DFT results

The removal of one surface atom as GeF2(g) on Ge(100)-(2×1), with one OH and one H on each dimer, and every OH on the same side of the row, after replacing 3.1 OH per nm² by F (1.28 nm² cell) was studied in RPBE//r2SCAN+rVV10 (remark: not checked against measurements; an upper bound), where its E_removal (easiest site found, any ligands from the surface) equals 2.58 eV.